Calculated properties

At the r²SCAN+rVV10 level, the reaction InCH3(g) + H* → InH(CH3)* (insertion in a surface bond) at a surface N atom on AlN (0001̄) surface, H-covered (three in four outer atoms covered by H, A = 1.00 nm²) shows a zero-point vibrational energy (ZPVE) correction to the barrier from the adsorbed state of -0.16 eV, a ZPE(TS) − ZPE(separated reactants) of -0.11 eV, a ZPE(adsorbed pre-reaction complex) − ZPE(separated reactants) of 0.05 eV and a ZPE correction to the reaction energy, separated reactants to product of -0.05 eV.